Calculated properties

## KLiTlCl3 (P21/m)
HSE results
computed direct band gap: 4.79 eV
computed band-gap energy (incl. SOC): 4.55 eV
computed minimum direct band gap with spin-orbit coupling: 4.63 eV

## RhCu3 (Pm-3m)
r²SCAN results
ε2^inter(3 eV): 14
ε2^inter(5 eV): 5.4

## C4H9FeN2O2S (C2/m)
HSE results
size of the largest magnetic moment inside any iron atomic sphere: 2.11 μ_B
size of the largest magnetic moment inside any oxygen atomic sphere: 0.23 μ_B
size of the largest magnetic moment inside any nitrogen atomic sphere: 0.19 μ_B

## Ni6AlGe (P4/mmm)
r²SCAN results
ρλ product along the least favorable axis: 13.6 ×10⁻¹⁶ Ω m²